First-principles data

crystal	system	method	remark	excess energy of the relaxed damaged cell over the undamaged cell [eV]
Si2N2O	O knock-on, sinoite phase, lattice parameters c < b < a, knock-on atom bound to 2 Si, supercell of 200 atoms at 0 K, launched with 10.9 eV in the [-0.25 0.08 -1] direction, 75° from head-on toward a bonded neighbour, Si atom 4.8 Å ahead and 0.5 Å off the launch line, single run	RPBE on r²SCAN geometries	not checked against measurements	6.41